* BaEuAg2S2F2 (space group P4mm): r²SCAN ε_2^inter(0.5 eV) 1.3, ε_2^inter(0.75 eV) 0.91, ε_2^inter(1 eV) 1.1, ε_2^inter(1.25 eV) 1.1, ε_2^inter(1.5 eV) 0.67, ε_2^inter(2 eV) 0.34
* Ag3Hf3S8 (space group R-3m): r²SCAN ε_2^inter(3 eV) 10, ε_2^inter(5 eV) 5.0